crystal  symmetry  functional  DOS within ~0.2 eV of EF [states/eV per atom]  Fermi velocity averaged over the Fermi surface [10⁵ m/s]
NbVN2  P4/mmm  AM05  0.704  4.893